Simulation summary

With DD-PBE0 on HSE06 geometries, we obtain for a platinum dopant on an aluminum site (Pt_Al) in 2H-AlN (charge 0, spin 3/2, about C3v symmetry, nucleus: Al with 4 N at 1.89 to 1.91 Å, 5.02 Å from the atom with the most spin) a ²⁷Al quadrupolar coupling constant of 2.35 MHz and a ∫(ρ↑ − ρ↓) dV over the atom's Voronoi cell of 0.004 electrons.